Calculated properties

ScPd6Sb (P4/mmm) ((100) biaxial strain, ε = +2.4%) was studied in GGA-PBEsol, where its density of states N(E) averaged over approximately EF ± 0.2 eV equals 0.338 states/eV per atom, its strain energy Es equals 16.22 meV atom⁻¹ and its mean biaxial stress (tension positive) equals 6.762 GPa. Within r²SCAN, V7Mo2 (C2/m) (at 6 GPa) is found to have a volume of 13.4 Å^3/atom. RhPt5Ni4 (P4/mmm) was studied in r²SCAN, where its electron spin polarization in an energy window around EF equals -51.95 % and its maximum spin magnetic moment on a single atom equals 0.978 μ_B. GeSi4C2 (R3m) ((0001) biaxial strain, ε = +0.5%) was studied in GFN1-xTB (tight binding), where its density of states N(E) averaged over approximately EF ± 0.4 eV equals 0.170 states/eV per atom. BaLaAlO4 (Imma) was studied in HSE, where its volume equals 15.8 Å^3/atom. Ba8Cu3Au3Zn2 (Fmm2) (Fmm2 ordering, 100% unlike pairs) was studied in SG4, where its density of states N(E) averaged over approximately EF ± 0.4 eV equals 0.753 states/eV per atom. Ti2V2C3 (R3m) (at 6 GPa) was studied in MS0, where its calculated VBM–CBM gap equals 0.00 eV. Within r²SCAN, In2Ga2Sb3As (Pm) is found to have a calculated density of 5.530 g/cc, a mean NN distance of 2.611 Å, a length of lattice vector a of 7.637 Å, a b-axis lattice constant of 4.412 Å, a unit-cell edge length c of 7.644 Å and a β (conventional cell) of 109.4 degrees. NbCu2CoAl2 (Pmma) (+2% uniaxial strain along [010], other dimensions held) was studied in DFT-LDA, where its density of states N(E) averaged over approximately EF ± 0.4 eV equals 0.572 states/eV per atom, its strain energy Es equals 3.311 meV atom⁻¹ and its uniaxial stress σ (positive in tension) equals 4.137 GPa. Within vdW-DF-C09, HfNb2MoC4 (C2/m) is found to have a density of states N(E) averaged over approximately EF ± 0.2 eV of 0.422 states/eV per atom. Within HSE, Ta2Nb7 (C2/m) (at 6 GPa) is found to have a volume of 17.4 Å^3/atom. Within HSE, Al5PtPd2 (I4/mmm) (constrained to the Al5PtNi2 lattice) is found to have a calculated VBM–CBM gap of 0.00 eV. Within r²SCAN, Au5Si (C2/m) is found to have a ΔEf of 0.05 eV atom⁻¹. Within GGA-PBEsol, ScZr5Co6 (Immm) (FM) is found to have a length of lattice vector a of 4.427 Å, a b-axis lattice constant of 6.263 Å, a unit-cell edge length c of 13.28 Å, a calculated density of 7.711 g/cc and a mean NN distance of 2.695 Å. Within r²SCAN, Ba2TiBiSe6 (R-3) (remark: doubtful) is found to have a unit-cell edge length c of 17.12 Å. Ba2UZnO6 (Fm-3m) (+1.5% biaxial strain in the (001) plane) was studied in GGA-PBEsol, where its static εr equals 28.2. Ti5Co6Cu (Immm) was studied in EAM (force field) (remark: doubtful: it relaxed to a cell whose proportions differ from the given one's by over 8%), where its compression modulus equals 141 GPa. C3HClTe3 (P2_1/c) was studied in DD-r2SCANH, where its calculated lowest direct bandgap equals 1.879 eV. SnS2 (stannic sulfide) (R-3m) (at 2 GPa) was studied in r2SCAN+D3(BJ), where its hole effective mass mh* harmonically averaged over directions equals 0.650 m_e. Within r²SCAN, In5AlP4Sb2 (P3m1) is found to have a calculated density of 4.829 g/cc, a mean NN distance of 2.571 Å, a length of lattice vector a of 4.270 Å, a unit-cell edge length c of 21.09 Å and an average distance from the P site to its 4 nearest neighbors of 2.564 Å. Within DFT-LDA, C2N2 (Pbca) (remark: doubtful: the cell may not be fully relaxed) is found to have a conduction-band effective mass of 2.40 m_e. C3HITe3 (P21/c) (at 4 GPa) was studied in rVV10, where its volume equals 21.3 Å^3/atom. Within r²SCAN, Mg2GeO4 (Imma) is found to have a ΔEf of -2.61 eV atom⁻¹. InAl4AsPSb3 (P1) (P1 order with 80% unlike pairs) was studied in GGA-PBEsol, where its ΔEf equals -0.21 eV atom⁻¹.